First-principles data

Formula & Space group & Theory & Result \\
\hline
CoNi$_{7}$Pt$_{4}$ & P-1, no. 2 & r²SCAN & avg. Bader vol. (Co) 10.1 Å3; avg. Bader vol. (Ni) 10.4 Å3; avg. Bader vol. (Pt) 16.4 Å3 \\
O$_{6}$PoRa$_{2}$Sr & R-3, no. 148 & r²SCAN & electron band mass 0.51 m_e \\
Cl$_{4}$KU & C2/c, no. 15 & r2SCAN+U & electron DOS effective mass 2.9 m_e; effective DOS N$_{c}$ (T = 300 K) 1.2e+20 cm^-3; ΔE to next CB (same spin) 1.32 eV; E$_{CBM}$(opposite spin) − E$_{CBM}$ 1.12 eV; effective mass of holes 0.47 m_e; hole DOS effective mass 2.2 m_e \\
Cl$_{5}$Fr$_{2}$Tl$_{3}$ & C2/m, no. 12 & HSE & calculated direct gap E$_{g}$^dir 3.80 eV; calculated electronic band gap E$_{g}$ with SOC included 3.62 eV; calculated direct band gap with SOC 3.62 eV \\
BaF$_{5}$In & C2/c, no. 15 & r²SCAN & Ba 5p orbital occupancy per atom 5.9; barycentre of the filled part of the Ba 5p band referenced to the valence band edge E$_{v}$ -8.21 eV; In 5s orbital occupancy per atom 0.4; barycentre of the filled part of the In 5s band referenced to the valence band edge E$_{v}$ -3.78 eV; In 5p orbital occupancy per atom 0.5; barycentre of the filled part of the In 5p band referenced to the valence band edge E$_{v}$ -2.10 eV \\
Hf$_{2}$N$_{2}$O & P1, no. 1 & r²SCAN & effective electron mass along a direction 19° from [010] 0.63 m_e; electron effective mass m$_{e}$* at 13° to [111] 0.70 m_e; electron effective mass at 17° from the a axis 0.72 m_e \\
Ca$_{2}$Nb$_{2}$NiO$_{8}$ & C2/c, no. 15 & r2SCAN+U & electron band mass 5.70 m_e \\
Ba2CaReO6 & Fm-3m & r²SCAN & principal component of the electric field gradient at the barium site 0.00 ×10²¹ V/m²; principal component of the electric field gradient at the calcium site 0.00 ×10²¹ V/m²; principal component of the electric field gradient at the rhenium site 0.00 ×10²¹ V/m²; principal component of the electric field gradient at the oxygen site 1.20 ×10²¹ V/m²; O-site field-gradient asymmetry parameter 0.00; size of the O NMR quadrupolar coupling C$_{Q}$ 0.744 MHz \\